Calculations on tetragonal (P42/nmc) HfO2 with Se on 3.12% of the anion sites (Hf32O62Se2 supercell, zero stress) with r²SCAN (remark: not checked against measurements; the tetragonal cell is distorted, and is tetragonal only on average) yield an average ion-clamped dielectric constant ε_∞ of 4.86. Calculations on (Si, Ce) co-doped monoclinic Hf0.5Zr0.5O2 (P21/c) with 6.25% Si and 6.25% Ce on the cation sites (σ = 0, single SQS configuration, Hf14Zr14Si2Ce2O64) with r²SCAN (remark: not checked against measurements) yield an average ion-clamped dielectric constant ε_∞ of 4.71. With DFT-LDA, we obtain for P42/nmc-phase Hf0.5Zr0.5O2 whose cation sites are 6.25% Na and whose O sites are 4.69% vacant, the vacancies compensating the dopant (σ = 0, single SQS configuration, Hf15Zr15Na2O61) (remark: not checked against measurements; the tetragonal cell is distorted, and is tetragonal only on average) an average ion-clamped dielectric constant ε_∞ of 5.17. Calculations on polar orthorhombic (Pca21) HfO2 with La on 3.12% of the cation sites and H on 1.56% of the anion sites (stress-free, one quasi-random Hf31LaO63H cell) with r²SCAN+rVV10 (remark: not checked against measurements) yield an average ion-clamped dielectric constant ε_∞ of 4.74. With r²SCAN, we obtain for P42/nmc-phase Hf0.25Zr0.75O2 whose cation sites are 6.25% Sr and whose O sites are 3.12% vacant, the vacancies compensating the dopant (σ = 0, single SQS configuration, Zr23Hf7Sr2O62) (remark: not checked against measurements; the tetragonal cell is distorted, and is tetragonal only on average; nearer to cubic than to tetragonal) an average ion-clamped dielectric constant ε_∞ of 4.88. Calculations on the P42/nmc tetragonal polymorph of HfO2 with 3.12% of the anion sites substituted by N and 3.12% by H (Hf32O60N2H2 supercell, zero stress) with HSE (remark: not checked against measurements; the tetragonal cell is distorted, and is tetragonal only on average) yield an average ion-clamped dielectric constant ε_∞ of 4.54. With r²SCAN, we obtain for polar orthorhombic ZrO2 (space group Pca2_1) with 3.12% of the cations replaced by Si and 3.12% by Ti (σ = 0, single SQS configuration, Zr30SiTiO64) (remark: not checked against measurements; the polar phase is strongly distorted) an average ion-clamped dielectric constant ε_∞ of 5.00. With r²SCAN, we obtain for monoclinic (P21/c) ZrO2 with Y on 12.5% of the cation sites, Si on 6.25% of the cation sites and compensating vacancies on 3.12% of the O sites (stress-free, one quasi-random Zr26Y4Si2O62 cell) (remark: not checked against measurements; the monoclinic phase is strongly distorted) an average ion-clamped dielectric constant ε_∞ of 4.51. Calculations on (Ga, P) co-doped monoclinic Hf0.5Zr0.5O2 (P21/c) with 9.38% Ga and 9.38% P on the cation sites (σ = 0, single SQS configuration, Hf13Zr13Ga3P3O64) with r²SCAN (remark: not checked against measurements) yield an average ion-clamped dielectric constant ε_∞ of 4.42. Calculations on Hf0.5Zr0.5O2:Tb (6.25 cat%) in the monoclinic P21/c phase with compensating V_O on 1.56% of sites (σ = 0, single SQS configuration, Hf15Zr15Tb2O63) with r²SCAN+rVV10 (remark: not checked against measurements) yield an average ion-clamped dielectric constant ε_∞ of 4.65. Calculations on Pca2₁ Hf0.5Zr0.5O2 with 6.25% Sc on cation sites and 3.12% H on anion sites (σ = 0, single SQS configuration, Hf15Zr15Sc2O62H2) with GGA-PBEsol (remark: not checked against measurements) yield an average ion-clamped dielectric constant ε_∞ of 5.33. Calculations on carbon-doped t-ZrO2 (P42/nmc), anion-site dopant fraction 1.56%, compensating oxygen-vacancy fraction 1.56% of O sites (Zr32CO62 supercell, zero stress) with r²SCAN+rVV10 (remark: not checked against measurements) yield an average ion-clamped dielectric constant ε_∞ of 5.25.